Computed values

Within r²SCAN+rVV10, the (100) surface of MgLaPd2Al (space group P4/nmm) (12.8 Å film) is found to have a work function of 3.6 eV.
Within r²SCAN+rVV10, MnPdPtO6 (space group P312, no. 149) is found to have a bulk modulus of 86 GPa.
A two-dimensional (2D) nanosheet of KOsOCl4 (space group C2/m, no. 12) (N = 2 layers) was studied in HSE06+D3(BJ) (remark: doubtful), where its spin polarisation near the Fermi level equals -64.17 % and its largest spin moment on one atom equals 0.224 μB.
Within DFT (PBEsol), Mg substituting for In (MgIn) (4-fold site) in In2Ga2N3As (space group R3m, no. 160) (site fraction 1/8) is found to have a density of states within about 0.4 eV of the Fermi level of 0.070 states/eV per atom.
Sr substituting for Ba (SrBa) in BaNi3 (space group P63/mmc, no. 194) (site fraction 1/8) was studied in HSE06 hybrid DFT, where its substitution energy equals 0.0 eV.
Rb2NaLaF6(100) (space group I4/m, no. 87) (t_film = 6.3 Å) was studied in HSE06 hybrid DFT, where its calculated smallest direct gap equals 7.263 eV.
Within rVV10, BSeS (space group P-1) is found to have a calculated band gap of 1.4 eV.
Within r2SCAN meta-GGA, Y4BS3 (space group Cmmm, no. 65) is found to have a bulk modulus of 91 GPa.
Mn substituting for Zr (site 1 of 2) in Zr3NbC4 (space group Cmmm) (1 in 12) was studied in r2SCAN meta-GGA, where its density of states within about 0.4 eV of the Fermi level equals 0.255 states/eV per atom, its spin polarisation near the Fermi level equals 16.37 %, its net spin moment of the cell equals 3.442 μB and its largest spin moment on one atom equals 3.454 μB.
Sb substituting for Sn (SbSn) (site 1 of 2) in ordered Sn0.2Ge0.6Si0.2 (space group R3m, no. 160) (site fraction 1/6) was studied in HSE06 hybrid DFT, where its density of states within about 0.4 eV of the Fermi level equals 0.176 states/eV per atom.
Ba2Pd4InSn3 (space group P-4m2, no. 115) was studied in r2SCAN meta-GGA, where its density of states within about 0.4 eV of the Fermi level equals 0.568 states/eV per atom.
MoPd2 (space group Immm, no. 71) was studied in rMS-RPBEl, where its density of states within about 0.4 eV of the Fermi level equals 0.642 states/eV per atom.
scheelite-type YVO4(101) (space group I41/a, no. 88) (t_film = 9.1 Å) was studied in DFT (PBEsol), where its electron affinity equals 3.5 eV.
Within r2SCAN meta-GGA, L12 PtCu3(311) (t_film = 6.6 Å) is found to have a density of states within about 0.2 eV of the Fermi level of 0.363 states/eV per atom.
Mg2CdZnSe4(11-20) (space group P3m1, no. 156) (t_film = 6.3 Å) was studied in HSE06 hybrid DFT, where its mean distance to the nearest neighbour equals 2.492 Å, its distance between the film's outermost nuclei equals 4.638 Å and its shortest distance between two atoms equals 2.390 Å.
Within DFT (PBEsol), Ti4CuGa5(110) (space group P4/m, no. 83) (t_film = 8.8 Å) is found to have a surface energy of 2.2 J/m².
Within r2SCAN meta-GGA, GdCuOSe(100) (space group P4/nmm, no. 129) (t_film = 5.8 Å) is found to have a largest spin moment on one atom of 6.756 μB.
Hf2CSb (space group R-3m, no. 166) was studied in r2SCAN meta-GGA, where its energy of formation equals -0.8 eV per atom.
Within HSE06 hybrid DFT, Al substituting for Ga (site 3 of 4) in Ga6PSb5 (space group Pmm2) (1 in 24) is found to have a calculated widest gap near the Fermi level of 0.651 eV and a calculated gap between filled and empty levels of 0.651 eV.
Ta substituting for W (TaW) (next to 5 S and 1 Te) in a sheet of ordered WS1.5Te0.5 (site fraction 1/12) was studied in r2SCAN meta-GGA (remark: doubtful), where its work function equals 5.8 eV.
Within r2SCAN meta-GGA, BeCd2Hg2S5 (space group P1, no. 1) is found to have a hole mass (harmonic mean over directions) of 0.372 m_e and an energy of mixing from BeCd4S5 and BeHg4S5 in the I-4 structure of 0.238 meV/atom.
Within HSE12s, Au3AgSn2(100) (space group Cmcm, no. 63) (t_film = 12.0 Å) is found to have a calculated band gap of 0.0 eV.
Nb4W3C3N4 (space group P3m1, no. 156) was studied in OFR2, where its density of states within about 0.4 eV of the Fermi level equals 0.193 states/eV per atom.
Br substituting for S (BrS) (site 2 of 4) in MnSb2S4 (space group P-1, no. 2) (site fraction 1/16) was studied in B1WC (remark: not the ground state; doubtful: the moment doesn't fit the electron count, so bands are partly filled on this k-mesh), where its calculated widest gap near the Fermi level equals 1.096 eV, its calculated gap between filled and empty levels equals 0.000 eV, its net spin moment of the cell equals 20 μB and its largest spin moment on one atom equals 4.429 μB. In experiments on undoped MnSb2S4 (phase not stated), the band gap is 1.0 eV (600 to 750 K, thermal gap, electrical conductivity).